Calculated properties

1. ScAl2Si2 (P-3m1, No. 164): PET-MAD-S 1.6 (machine-learned potential) elastic constant C44 61.99 GPa, Poisson's ratio (Hill average) 0.280, longitudinal speed of sound in a polycrystal 7.105 km/s, transverse speed of sound in a polycrystal 3.929 km/s, elastic Debye temperature 493.5 K
2. Ti2ZnAl3 (R-3m, No. 166): PET-OMat-S (machine-learned potential) elastic constant C44 84.05 GPa, Poisson's ratio (Hill average) 0.195, longitudinal speed of sound in a polycrystal 7.258 km/s, transverse speed of sound in a polycrystal 4.469 km/s, elastic Debye temperature 584.8 K
3. MgHg2Zn2Te5 (R3m, No. 160): PET-MAD-S 1.6 (machine-learned potential) elastic constant C44 14.74 GPa, Poisson's ratio (Hill average) 0.321, longitudinal speed of sound in a polycrystal 3.206 km/s, transverse speed of sound in a polycrystal 1.647 km/s, elastic Debye temperature 172.5 K
4. BaCu2Bi2 (P4/nmm, No. 129): HSE06 elastic constant C44 26.28 GPa, Poisson's ratio (Hill average) 0.318, longitudinal speed of sound in a polycrystal 3.031 km/s, transverse speed of sound in a polycrystal 1.566 km/s, elastic Debye temperature 176.6 K
5. ordered HgS0.2Se0.8 (I-4m2, No. 119): PBEsol elastic constant C44 21.79 GPa, Poisson's ratio (Hill average) 0.376, longitudinal speed of sound in a polycrystal 3.008 km/s, transverse speed of sound in a polycrystal 1.341 km/s, elastic Debye temperature 148.2 K
6. AuZnGe (F-43m, No. 216): PBEsol elastic constant C44 21.88 GPa, Drude plasma energy (mean over directions) 6.942 eV, resistivity times mean free path, ρλ (mean over directions) 11.57 10⁻¹⁶ Ω m², Poisson's ratio (Hill average) 0.430, longitudinal speed of sound in a polycrystal 3.441 km/s, transverse speed of sound in a polycrystal 1.204 km/s
7. LiLuPtSn (F-43m, No. 216): LDA elastic constant C44 90.08 GPa, Poisson's ratio (Hill average) 0.275, longitudinal speed of sound in a polycrystal 4.135 km/s, transverse speed of sound in a polycrystal 2.305 km/s, elastic Debye temperature 296.2 K
8. B3N2P (I-4m2, No. 119): PET-MAD-S 1.6 (machine-learned potential) elastic constant C44 303.4 GPa, Poisson's ratio (Hill average) 0.174, Vickers hardness (empirical estimate) 31.72 GPa, longitudinal speed of sound in a polycrystal 12.63 km/s, transverse speed of sound in a polycrystal 7.937 km/s, elastic Debye temperature 1324 K
9. AgCu2Ga (P4/mmm, No. 123): MACE-MPA-0 (machine-learned potential) elastic constant C44 62.21 GPa, Poisson's ratio (Hill average) 0.398, longitudinal speed of sound in a polycrystal 4.023 km/s, transverse speed of sound in a polycrystal 1.656 km/s, elastic Debye temperature 230.0 K
10. HgZn5Te6 (P3m1, No. 156): PET-MAD-S 1.6+D3(BJ) (machine-learned potential) elastic constant C44 18.56 GPa, Poisson's ratio (Hill average) 0.302, longitudinal speed of sound in a polycrystal 3.531 km/s, transverse speed of sound in a polycrystal 1.879 km/s, elastic Debye temperature 203.4 K
11. YInTe2 (R-3m): SOGGA elastic constant C44 36.60 GPa, Poisson's ratio (Hill average) 0.215, longitudinal speed of sound in a polycrystal 3.245 km/s, transverse speed of sound in a polycrystal 1.956 km/s, elastic Debye temperature 204.4 K
12. Ta2V2W3 (R-3m): SevenNet-0 (machine-learned potential) elastic constant C44 43.94 GPa, Poisson's ratio (Hill average) 0.410, longitudinal speed of sound in a polycrystal 4.564 km/s, transverse speed of sound in a polycrystal 1.783 km/s, elastic Debye temperature 238.9 K
13. CoRh7 (Fm-3m, No. 225): PBEsol (remark: not the ground state) elastic constant C44 200.0 GPa, largest spin moment on one atom 1.892 μB, Poisson's ratio (Hill average) 0.260, longitudinal speed of sound in a polycrystal 6.318 km/s, transverse speed of sound in a polycrystal 3.600 km/s, elastic Debye temperature 503.7 K
14. Ti2InZn (P4/mmm, No. 123): PET-OMat-S (machine-learned potential) elastic constant C44 78.58 GPa, Poisson's ratio (Hill average) 0.281, longitudinal speed of sound in a polycrystal 5.021 km/s, transverse speed of sound in a polycrystal 2.771 km/s, elastic Debye temperature 354.4 K
15. Mg3BN3 (P4/mmm, No. 123): PET-OMat-S (machine-learned potential) elastic constant C44 35.95 GPa, Poisson's ratio (Hill average) 0.287
16. MgHgZn2O4 (P3m1, No. 156): PBEsol elastic constant C44 12.46 GPa, Poisson's ratio (Hill average) 0.414, longitudinal speed of sound in a polycrystal 4.721 km/s, transverse speed of sound in a polycrystal 1.805 km/s, elastic Debye temperature 259.4 K